| formula | space group | functional | result |
|---|---|---|---|
| Pd8YCaB2 | P6/mmm, hexagonal | r2SCAN | absorption cross section per particle volume (C_abs/V) for a small sphere immersed in water, 400 to 700 nm 18 μm²/μm³; absorption cross section per particle volume (C_abs/V) for a small sphere immersed in water, 700 to 1350 nm 4.6 μm²/μm³ |
| SnGeTe2 | R3m, rhombohedral | r2SCAN+rVV10 shifted to the HSE06 gap | calculated absorption onset relative to the band gap 1.05 eV; photon energy hν at the 10 per micron onset of direct absorption 1.38 eV; optical absorption coefficient for vertical transitions at a wavelength of 589 nm 35 per μm; ideal solar cell efficiency for a 0.5 μm thick absorber with direct absorption only 1.7 % |